formula & space group & system & method & remark & result \\
\hline
orthorhombic Mg$_{6}$SeTe$_{5}$ & Cmmm & - & PBEsol & without LO-TO splitting & highest phonon wavenumber at q = 0 (without LO–TO splitting) 220 cm⁻¹ \\
orthorhombic NbTiSi$_{4}$ & Pmma & -4.5% biaxial strain parallel to (001), zero out-of-plane strain & LAK & - & near-Fermi-level density of states (DOS, window half-width ≈ 0.4 eV) 0.291 states/eV per atom \\